First-principles data

With ωB97M-V//r2SCAN+rVV10, we obtain for the reaction Hf(NEtMe)4 → HfC12H32N4(H)* (in which the surface's O-H bond parts, with what it took from the surface in brackets; Hf(NEtMe)4 = tetrakis(ethylmethylamido)hafnium) at a full inhibitor layer of butanethiol (bound by BuSH + OH* → C4H9S* + H2O; 3.3 per nm²) on a-HfO2 with an OH site density of 6.7 sites/nm² (1.19 nm² of surface per supercell) (remark: not checked against measurements; from a constrained structure, not a true saddle; one patch of a glass that a learned potential made; the top may be a constrained point on the way into the layer) a transition-state energy (relative to the separated reactants) of -0.70 eV and a shift of the transition-state energy by the inhibitor (inhibited less uninhibited surface, each at its best site) of 0.95 eV. Calculations on the reaction [C4H8O]* + Ru(chd)(CO)3 → [C4H8O]Ru(chd)(CO)2* + CO (Ru(chd)(CO)3 = tricarbonyl(1,3-cyclohexadiene)ruthenium) at a full inhibitor layer of butanal (bound by butanal → C4H8O*; 0.9 per nm²) on amorphous Si3N4 with surface densities of 4.3 NH2 and 4.3 NH per nm² (1.16 nm² of surface per supercell) with ωB97M-V//r2SCAN+rVV10 (remark: not checked against measurements; a structure isn't fully relaxed; from a constrained structure, not a true saddle; its edge-sharing tetrahedra may be unusually reactive; one patch of a glass that a learned potential made; the slab has a lower form) yield a transition-state energy (relative to the separated reactants) of 3.34 eV and an activation barrier (from the adsorbed state) of 4.23 eV. With optB88-vdW//r2SCAN+rVV10, we obtain for the reaction O-[C3H9Si]* + MoOCl4 → O-MoCl4(O[C3H9Si])* at a full inhibitor layer of (dimethylamino)trimethylsilane (bound by SiMe3(NMe2) + H* → SiC3H9* + C2H7N; 2.8 per nm²) on a-SiO2 with an OH site density of 4.1 sites/nm² (1.45 nm² of surface per supercell) (remark: not checked against measurements; one patch of a glass that a learned potential made; the slab has a lower form) a transition-state energy (relative to the separated reactants) of 1.29 eV, an activation barrier (from the adsorbed state) of 1.96 eV and a reaction energy (from the separated reactants to the adsorbed products) of -0.13 eV. With r2SCAN+rVV10, we obtain for the reaction Si-O + HF → Si-F + H-O of one molecule with one Si-O bond in amorphous Si40O40N18C10H14 cell representing SiOCN with 11 at.% H (averaged over 3 representative bonds) (remark: barely checked against measurements; the glass is a bond-switching model; probably about 0.2 eV too low, to judge by coupled cluster on molecules; at some sites the attacked bond doesn't fully break; at some sites a higher saddle may lie on the way) a transition-state energy (relative to the free gas and the empty glass) of 1.13 eV and an activation barrier (from the molecule's lowest state beside the bond) of 1.73 eV. With rev-vdW-DF2//r2SCAN+rVV10, we obtain for the reaction Hf(NEtMe)4 → C12H31HfN4* + H* (by C-H scission; Hf(NEtMe)4 = tetrakis(ethylmethylamido)hafnium) at a full inhibitor layer of pyridine (bound by pyridine → C5H4N* + ½ H2; 4.7 per nm²), less one molecule per cell, on Cu (111), bare (1.48 nm² of surface per supercell) (remark: not checked against measurements) a transition-state energy (relative to the separated reactants) of 1.05 eV, an activation barrier (from the adsorbed state) of 1.95 eV, a shift of the transition-state energy by the inhibitor (inhibited less uninhibited surface, each at its best site) of 1.81 eV and a reaction energy (from the separated reactants to the adsorbed products) of 0.57 eV. Calculations on the reaction [C6H6N]* + MoCl5 → Cl* + [C6H6N]MoCl4 at a full inhibitor layer of aniline (bound by aniline + OH* → C6H6N* + H2O; 4.5 per nm²) on a-Al2O3 with an OH site density of 7.2 sites/nm² (1.11 nm² of surface per supercell) with optB88-vdW//r2SCAN+rVV10 (remark: not checked against measurements; a higher saddle may lie on the way; from a constrained structure, not a true saddle; one patch of a glass that a learned potential made; the constraint may raise the top; the slab has a lower form) yield a transition-state energy (relative to the separated reactants) of 1.93 eV and an activation barrier (from the adsorbed state) of 2.68 eV. Calculations on the reaction Si-N + NH3 → Si-NH2 + H-N of one molecule with one Si-N bond in amorphous Si4O5N2 (at one 1.81 Å bond picked for a low transition state, with the attacked Si bonded to 2 O and 2 N, and the leaving N to 3 Si at angles of 86° and 150° to the bond) with rev-vdW-DF2 on r2SCAN+rVV10 geometries (remark: barely checked against measurements; a learned potential made the glass; probably about 0.2 eV too low, to judge by coupled cluster on molecules) yield a transition-state energy (relative to the free gas and the empty glass) of 0.39 eV. Calculations on the reaction [C5H7O2]* + HfCl4 → Cl* + [C5H7O2]HfCl3* at a full inhibitor layer of acetylacetone (enol) (bound by Hacac + OH* → C5H7O2* + H2O; 3.1 per nm²), less one molecule per cell, on amorphous Ta2O5 with 4.7 OH per nm² (1.27 nm² cell) with rev-vdW-DF2//r2SCAN+rVV10 (remark: not checked against measurements; a higher saddle may lie on the way; from a constrained structure, not a true saddle; one patch of a glass that a learned potential made; the slab has a lower form) yield a transition-state energy (relative to the separated reactants) of -0.62 eV and an activation barrier (from the adsorbed state) of 1.62 eV. With optB88-vdW//r2SCAN+rVV10, we obtain for the reaction Ru(tmm)(CO)3 → C7H5O3Ru* + H* (by C-H scission; Ru(tmm)(CO)3 = tricarbonyl(trimethylenemethane)ruthenium) at a full inhibitor layer of pyridine (bound by pyridine → C5H4N* + ½ H2; 4.7 per nm²), less one molecule per cell, on W (110), bare (1.48 nm² of surface per supercell) (remark: not checked against measurements; the inhibitors move aside, over an unknown barrier; the top may be a constrained point on the way into the layer) a transition-state energy (relative to the separated reactants) of 0.30 eV and a shift of the transition-state energy by the inhibitor (inhibited less uninhibited surface, each at its best site) of 4.89 eV. With r2SCAN+rVV10, we obtain for the reaction [C5H7O2]* + MoO2Cl2 → Cl* + [C5H7O2]MoO2Cl* at a full inhibitor layer of acetylacetone (enol) (bound by Hacac → C5H7O2* + ½ H2; 2.7 per nm²) on bare Co(0001) (1.47 nm² cell) (remark: not checked against measurements; a structure isn't fully relaxed; from a constrained structure, not a true saddle) a transition-state energy (relative to the separated reactants) of -0.02 eV. With rev-vdW-DF2//r2SCAN+rVV10, we obtain for the reaction RuO4 → RuO3* + O* at a full inhibitor layer of butylphosphonic acid (bound by BuPO3H2 → PC4H10O3* + ½ H2; 5.7 per nm²), less one molecule per cell, on Ru (0001), bare (1.57 nm² of surface per supercell) (remark: not checked against measurements; other bonds change too; the reference layer relaxed to a lower form; the top may be a constrained point on the way into the layer) a transition-state energy (relative to the separated reactants) of -0.97 eV and a shift of the transition-state energy by the inhibitor (inhibited less uninhibited surface, each at its best site) of 3.57 eV. Calculations on the reaction RuO4 → RuO3* + O* at a full inhibitor layer of CF3COOH (bound by CF3COOH → C2O2F3* + ½ H2; 5.6 per nm²), less one molecule per cell, on clean TiN (100) facet (1.78 nm² of surface per supercell) with optB88-vdW//r2SCAN+rVV10 (remark: not checked against measurements) yield a transition-state energy (relative to the separated reactants) of -2.87 eV, an activation barrier (from the adsorbed state) of 0.91 eV, a shift of the transition-state energy by the inhibitor (inhibited less uninhibited surface, each at its best site) of 3.20 eV and a reaction energy (from the separated reactants to the adsorbed products) of -3.12 eV.